{"formula": "the gas-phase reaction Rh(C5Me5)(CO)2 → Rh(CO)2 + C5Me5", "xc": "a collision-limit estimate on r²SCAN-D4//PBE0-D3(BJ)", "remark": "not checked against measurements", "log10 of the upper-bound first-order rate constant (s⁻¹) in the high-pressure limit at 200 °C": -17.2, "log10 of the upper-bound first-order rate constant (s⁻¹) in the high-pressure limit at 300 °C": -10.5, "log10 of the upper-bound first-order rate constant (s⁻¹) in the high-pressure limit at 400 °C": -5.8}
{"formula": "gas-phase reaction Mo(C2Me2)(CO)5 → Mo(C2Me2)(CO)4 + CO", "case": "C2Me2: 2-butyne", "xc": "a collision-limit estimate on PBE0-D3(BJ)", "remark": "not checked against measurements", "log10 of the upper-bound first-order rate constant (s⁻¹) in the high-pressure limit at 200 °C": 7.0, "log10 of the upper-bound first-order rate constant (s⁻¹) in the high-pressure limit at 300 °C": 8.8, "log10 of the upper-bound first-order rate constant (s⁻¹) in the high-pressure limit at 400 °C": 10.1}
{"formula": "the gas-phase reaction Cr(C2H4)(CO)5 → Cr(C2H4)(CO)4 + CO", "xc": "a collision-limit estimate on CCSD(T)//PBE0-D3(BJ)", "remark": "not checked against measurements; the program warned about an electronic state", "log10 of the upper-bound first-order rate constant (s⁻¹) in the high-pressure limit at 200 °C": 2.8, "log10 of the upper-bound first-order rate constant (s⁻¹) in the high-pressure limit at 300 °C": 5.5, "log10 of the upper-bound first-order rate constant (s⁻¹) in the high-pressure limit at 400 °C": 7.4}
{"formula": "gas-phase reaction NbI5 → NbI4 + I", "xc": "a collision-limit estimate on CCSD(T)//PBE0-D3(BJ)", "remark": "not checked against measurements", "log10 of the upper-bound first-order rate constant (s⁻¹) in the high-pressure limit at 200 °C": 2.5, "log10 of the upper-bound first-order rate constant (s⁻¹) in the high-pressure limit at 300 °C": 5.0, "log10 of the upper-bound first-order rate constant (s⁻¹) in the high-pressure limit at 400 °C": 6.8}